* the gas-phase protolysis Mo(CH2CHCH2)4 + CH3OH → Mo(CH2CHCH2)3(CH3O) + CH3CHCH2: ωB97M-V//ωB97X-D3(BJ) (remark: this method missed its lab check on transition metals' reaction enthalpies) reaction enthalpy at 298 K -15.8 kJ/mol, Gibbs energy of reaction at 100 °C and 1 bar -35.2 kJ/mol, Gibbs energy of reaction at 200 °C and 1 bar -39.9 kJ/mol, Gibbs energy of reaction at 300 °C and 1 bar -44.5 kJ/mol, Gibbs energy of reaction at 400 °C and 1 bar -49.0 kJ/mol
* amorphous mixed oxide of indium, gallium and zinc in the atomic proportions 1:4:1, Ga atom (bonded to 5 O; 3.70 Å from the defect) at an O vacancy holding one H (charge -1; as H on metal; the missing O was bonded to 3 Ga; nearest metals Ga at 1.7 Å, Ga at 1.7 Å, Ga at 1.7 Å, Ga at 3.5 Å and Ga at 3.7 Å): r2SCAN (remark: such values missed their lab check; a learned potential made the glass; metals trap two of the electrons, and in HSE06 such forms are almost never as stable as charge +1) quadrupole coupling C_Q of ⁷¹Ga -16.3 MHz, field-gradient asymmetry η 0.77
* ZnO(10-10) (wurtzite), hydroxylated, with 3.0 terminal OH/nm², 3.0 bridging OH/nm² and 3.0 H2O/nm², Cl atom (bonded to Zn of the surface; accepting 2 H bonds from O) of reacted SiMe3Cl (split into C3H10OSi (with OH from the slab, with no bond to the surface) and Cl (on Zn)), θ = 0.75 nm⁻²: HSE06 ΔSCF on r²SCAN+rVV10 geometries (remark: its lab check passed, but had no case like this; other products may be lower) core-level Cl 2p3/2 binding energy (from the vacuum level of the adsorbate-free surface, calibrated to one measured line) 203.45 eV
* PbTe (Fm-3m), cleavage along the (111) plane, stepped cleavage surface, 4.62 Å × 8.00 Å surface cell: r2SCAN (remark: not checked against measurements; may depend on the slab's thickness) relaxed work of separation (both faces together, for the lowest structure found in r2SCAN) 0.667 J/m²
* gas-phase ligand exchange Ti(N(CH3)2)3Cp + Si2H6 → TiH(N(CH3)2)2Cp + CH3N(CH3)SiH2SiH3: transition-state theory with Eckart tunneling on PBE0-D3(BJ)//ωB97X-D3(BJ) (remark: not checked against measurements) log10 of the rate constant in cm³ molecule⁻¹ s⁻¹ (100 °C, high-pressure limit) -23.5, log10 of the rate constant in cm³ molecule⁻¹ s⁻¹ (200 °C, high-pressure limit) -22.0, log10 of the rate constant in cm³ molecule⁻¹ s⁻¹ (300 °C, high-pressure limit) -21.0, log10 of the rate constant in cm³ molecule⁻¹ s⁻¹ (400 °C, high-pressure limit) -20.2
* Pd-segregated Cu(001)/TiN(001) coincidence interface, Γ = 1/0.83 atoms/nm², 13:9 interface supercell, twisted by 33.7°, TiN lattice strained 1.5% and 1.5%: r2SCAN (remark: this method missed its lab check; an idealized interface, with no sites tried inside the TiN) Rice-Wang change in the work of separation per solute atom (negative if embrittling) (solute on the TiN fracture surface) 2.21 eV, change in the work of separation per area (solute on the TiN fracture surface) 0.43 J/m²
* bare monoclinic HfO2(001), surface Hf atom (bonded to 5 O and H; 0.9 Å below the adsorbate-free surface's top heavy atom; one of 2 alike) beside reacted GeH4 (split into GeH3 (on O) and H (on Hf)), coverage 0.95 per nm²: r²SCAN on r²SCAN+rVV10 geometries (remark: the surface is metastable, as it has a lower form; other products may be lower) Bader charge of Hf (ground state) 2.59 e, Bader charge of Hf (with the core hole, counting its charge) 2.70 e, range of the initial-state Hf 4f7/2 shifts over the like atoms (highest less lowest) 0.18 eV
* Sc in place of one Si atom 2.3 Å below the Mo/Si-terminated tetragonal MoSi2(110) surface: r²SCAN+rVV10 on rescaled rev-vdW-DF2 geometries (remark: the same calculation in rev-vdW-DF2 missed its lab check on pure metals) substitution energy (Sc taken from solid Sc, Si returned to solid Si) 1.17 eV, segregation energy (from the like site 4.5 Å deep, negative if this site is favored) -0.06 eV
* hydroxylated α-Al2O3(0001) substrate with 5.1 × 10¹⁴ terminal and 5.1 × 10¹⁴ bridging OH groups per cm², N atom (in C6H8N, which has no bond to the surface; bonded to 3 H and C; donating 3 H bonds to O) of reacted aniline (turned into C6H8N (with H from the slab, with no bond to the surface)), θ = 0.73 nm⁻²: PBEsol ΔSCF on r²SCAN+rVV10 geometries (remark: other products may be lower) core-level N 1s binding energy (from the vacuum level of the adsorbate-free surface, calibrated to one measured line) 406.69 eV
* Al2O3 on 4H-SiC(0001), O atom (bonded to 3 Al at 1.78 to 1.85 Å; 3.2 Å from the defect's centre; 2.7 Å into the amorphous Al2O3 from the interface at the Si face (0001) of 4H-SiC) at an O vacancy (charge +2; 2.9 Å into the amorphous Al2O3 from the interface at the Si face (0001) of 4H-SiC) in a stack: HSE06 ΔSCF (remark: atoms' shifts narrowly missed their lab check; one small model of the interface; includes a wider rearrangement of the stack; atoms move off their sites) core-level O 1s binding-energy shift (relative to the mean line inside the amorphous Al2O3 without the defect) -0.24 eV
* clean m-ZrO2(-111), O atom (in C12H10Co2O6; bonded to C, and to Zr of the surface; O-C 1.24 Å, O-surface Zr 2.22 Å) of reacted dicobalt hexacarbonyl tert-butylacetylene (rearranged), θ = 0.75 nm⁻²: PBEsol ΔSCF on r²SCAN+rVV10 geometries (remark: not checked against measurements; other products may be lower) core-level O 1s binding-energy shift (relative to O bonded to C in gaseous CCTBA) -2.54 eV
* amorphous gallium zinc oxide with an atomic Ga:Zn ratio of 1:1, O atom (bonded to 2 Ga and 1 Zn at 1.83 to 1.93 Å), non-defective cell, melt-quench realization 3: LAK on r²SCAN geometries (remark: such values missed their lab check; a learned potential made the glass) quadrupole coupling C_Q of ¹⁷O 5.75 MHz
* WSi2 (I4/mmm), freestanding 3.12 nm (001) film, slab of 24 atomic planes cleaved to leave Si 1.29 Å above the underlying W plane on each face, conduction along [110] at 300 K: RPBE on rescaled r²SCAN geometries (remark: not checked against measurements) ballistic conductance per width (Fermi level shifted by -0.2 eV) 11.2 G₀/nm, ballistic conductance per width (Fermi level shifted by -0.1 eV) 9.37 G₀/nm, ballistic conductance per width (Fermi level shifted by +0.1 eV) 9.44 G₀/nm, ballistic conductance per width (Fermi level shifted by +0.2 eV) 11.5 G₀/nm
* hydrogen interstitial near the heterointerface of an amorphous La2O3 film on amorphous SiO2, amorphous SiO2 layer, 2.4 Å away from interface 1, bonded to 1 oxygen when the charge is +1 and to 1 silicon when it is -1: TASK (remark: one site in one model; includes a wider rearrangement of the stack; not converged with the cell's size; the same calculation in HSE06 missed its lab check) effective correlation energy U (charge 0) -1.76 eV
* otherwise H-passivated Si(110) surface, reaction C2H4(g) → C2H4* (addition to dangling bonds; one C atom bonds to each site) at two top atoms that face each other across a trough (bare Ge and bare Ge), surface cell area 1.25 nm²: rev-vdW-DF2//r²SCAN+rVV10 (remark: r2SCAN+rVV10 missed its lab check on barriers) activation barrier (from the adsorbed state) 0.14 eV, transition-state energy (relative to the separated reactants) -0.37 eV, reverse barrier 1.75 eV, overall barrier (largest rise from any state to a later one) 0.14 eV
* B1-phase Zn0.67Mg0.33O with Sr occupying 16.7% of cation sites, cell and ions relaxed to zero stress, single Zn24Mg16Sr8O48 SQS cell: LDA (remark: the same calculation in r2SCAN+rVV10 missed its lab check) energy relative to the wurtzite phase 48.3 meV per formula unit
* tetragonal (P42/nmc) Hf0.5Zr0.5O2 with uncompensated vacancies on 3.12% of the O sites, clamped to the polar phase's (111) plane at 0% biaxial strain, in its own lowest orientation, one quasi-random Hf16Zr16O62 cell: HSE06 on r²SCAN+rVV10 geometries (remark: the same calculation in r2SCAN+rVV10 missed its lab check) energy relative to the polar Pca21 film 44.6 meV per formula unit
* 4H-SiC, Mg_Si-Sc_Si, energetically preferred configuration in each charge state: DD-r²SCAN (remark: the spin is unsure; not checked against measurements) relaxation volume (charge 0) 16.9 Å³, slope of the formation energy with tensile biaxial strain in the (001) plane (charge 0) -488 meV/%, slope of the formation energy with tensile strain under uniaxial stress along [100] (charge 0, minimum over orientations) -195 meV/%, slope of the formation energy with tensile strain under uniaxial stress along [100] (charge 0, maximum over orientations) -194 meV/%
* reaction Al(CH3CH(CH2)CH3)2* + ZrF4* → Al(CH3CH(CH2)CH3)2F* + ZrF3* on Al-terminated D023-ZrAl3(110): harmonic transition-state theory on r²SCAN+rVV10//rev-vdW-DF2 (remark: the same calculation in rev-vdW-DF2 missed its lab check on barriers; the saddle has no imaginary mode on a rigid slab) log10 of the forward rate constant in s⁻¹ (200 °C, per site at unit coverages) 3.1, log10 of the forward rate constant in s⁻¹ (300 °C, per site at unit coverages) 5.0, log10 of the forward rate constant in s⁻¹ (400 °C, per site at unit coverages) 6.3, log10 of the backward rate constant in s⁻¹ (300 °C, per site at unit coverages) 9.3
* amorphous indium zinc oxide with an atomic In:Zn ratio of 1:1, O atom (bonded to 2 In and 2 Zn; 3.62 Å from the defect) at an O vacancy with one H 4.1 Å away (charge -1; as H on metal; the missing O was bonded to 2 In and 2 Zn; the metals nearest to the vacant site are Zn at 1.6 Å, In at 1.8 Å, In at 2.5 Å, In at 3.1 Å and Zn at 3.3 Å): r2SCAN (remark: not checked against measurements; a learned potential made the glass; metals trap two of the electrons, and in HSE06 such forms are almost never as stable as charge +1; without the cell's charged background, about 0.2 eV higher per unit of positive charge; with the core hole its sign may differ) initial-state O 1s binding-energy shift (relative to its element's mean in the defect-free film) -0.10 eV, initial-state O 1s binding-energy shift (relative to the same atom without the defect) -0.03 eV
* C on O's site with added H near the interface of amorphous Al2O3 on amorphous InGaZn4O7, 1.9 Å into the amorphous InGaZn4O7 from interface 1: r2SCAN (remark: one site in one model; a metastable level in HSE06; the glass itself may hold the carrier; the passivant doesn't stay bonded at the defect; includes a wider rearrangement of the stack; the same calculation in HSE06 missed its lab check) transition level above valence band of amorphous InGaZn4O7 (+4/+3) 0.50 eV, transition level above valence band of amorphous InGaZn4O7 (+1/0) 0.69 eV
* wurtzite AlN with 16.7% Mg and 16.7% Ti on the cation sublattice, (0001) film, εxx = εyy = -2%, single SQS cell (Al32Mg8Ti8N48), lowest unconstrained switching pathway found, 48 f.u. switched: HSE06 on r²SCAN+rVV10 geometries (remark: not checked against measurements) switching barrier 76.6 meV per formula unit
* CH3CH(CH2)CH3 on Al/Cu-terminated η2-CuAl(001) (axis setting b < c < a): rev-vdW-DF2 shortest bond from adsorbate C to surface Al 2.02 Å, C-C bond length within the adsorbate 1.53 Å
* NiAl (Pm-3m), Ta randomly substituted for Al, starting from ferromagnetic order, with defects on 12% of aluminum positions, or 6.1 out of 100 sites in the crystal: r²SCAN on PBEsol geometries (remark: this functional tends to overestimate metals' moments) mean size of an atom's magnetic moment 0.00 μB, largest size of an atom's magnetic moment 0.23 μB
* polar o-Hf0.5Zr0.5O2 with 6.25% of the cations replaced by Ba and 3.12% of the O sites left vacant as compensation, (111) film, εxx = εyy = 0%, single SQS cell (Hf15Zr15Ba2O62), lowest unconstrained switching pathway found, 32 f.u. switched: HSE06 on r²SCAN+rVV10 geometries calculated band gap (at the transition state) 5.44 eV
* ZrB2 (P6/mmm), F migration by the interstitial mechanism, in the fastest direction, within the (001) plane, under 1 bar of F2, as if the solution stayed dilute and no compound formed: r²SCAN + harmonic transition-state theory (remark: not checked against measurements) log10 of the permeability in atoms/(m s) (100 °C) -36.2, log10 of the permeability in atoms/(m s) (400 °C) -12.2, log10 of the permeability in atoms/(m s) (800 °C) -1.0
* PtAl2 (Fm-3m), Bi on Pt's site: optB86b-vdW on r²SCAN geometries (remark: not checked against measurements) solution energy (against bulk Bi and bulk Pt) 3.20 eV
* As-terminated In0.5Ga0.5As(001)/Al2O3 heterostructure, O atom (bonded to 3 Al at 1.76 to 1.87 Å; 3.2 Å from the defect's centre; 5.0 Å into the amorphous Al2O3 from the interface) at an O vacancy (charge 0; 2.8 Å into the amorphous Al2O3 from the interface) in a stack: PBEsol ΔSCF on HSE06 geometries (remark: atoms' shifts narrowly missed their lab check; one small model of the interface; the alloy is an ordered stand-in; not converged with the cell's size) core-level O 1s binding-energy shift (relative to the same atom without the defect) -0.63 eV, initial-state part of the O 1s shift (relative to the same atom without the defect) -0.49 eV
* GaAs, Be_Ga-N_As, net charge -1 e: r2SCAN Bader charge of Ga (mean over 3 atoms 2.5 Å from the defect's centre) 0.87 e, Bader charge of As (mean over 3 atoms 3.0 Å from the defect's centre) -0.86 e, Bader charge of As (mean over 6 atoms 4.0 Å from the defect's centre) -0.68 e, Bader charge of Ga (mean over 5 atoms 4.2 Å from the defect's centre) 0.65 e, Bader charge of As (mean over 2 atoms 4.7 Å from the defect's centre) -0.68 e
* single F-for-O substitution in an amorphous oxide with cation composition In:Ga:Zn = 1:2:1, where the host O atom was bonded to Ga at 1.95 and 1.98 Å, to Zn at 2.03 Å and to In at 2.16 Å: r2SCAN (remark: a learned potential made the glass; not checked against measurements; one site in one model) Fermi level, counted upwards from the conduction band minimum, at which the ion takes two electrons and parts into a neutral O vacancy and a distant ion (charge +1) 0.83 eV
* GaN, Mn_Ga-S_N, charge 0, Cs symmetry, local vibrational mode: the 2nd highest of 3, in a phonon gap: r2SCAN (remark: its lab check passed, but had no case like this) harmonic wavenumber 411 cm-1, harmonic wavenumber (³⁴S in place of ³²S at the defect's S) 402 cm-1
* amorphous Ga-Zn oxide (Ga:Zn = 2:1), O atom (bonded to 2 Ga and 1 Zn; 3.18 Å from the defect) at interstitial H (charge -1; as H on metal; nearest metals Zn at 1.7 Å, Ga at 1.7 Å, Ga at 3.2 Å, Ga at 3.3 Å and Ga at 3.4 Å): HSE06 on r²SCAN geometries (remark: such values missed their lab check; a learned potential made the glass; usually not the lowest form at this charge; includes a lasting rearrangement of the glass; the sign means little, as η is near 1) quadrupole coupling C_Q of ¹⁷O 5.81 MHz